First-principles data

r2SCAN+rVV10 gives a freestanding HfO2 membrane with (001) faces and 6 cation layers, derived from the polar oIII polymorph (Pca2_1) (polar axis [001], adsorbed F⁻ on the + face and O → F on the − face, 2 each per 26 Å², faces named by the polarization before relaxation) (remark: not checked against measurements; the film left that phase as it relaxed, and what it became depends on the search; rough, as the bare film leaves this phase) an E(modified film + released H2O) − E(bare film + consumed HF), per pair of charges added to the faces of -3.057 eV.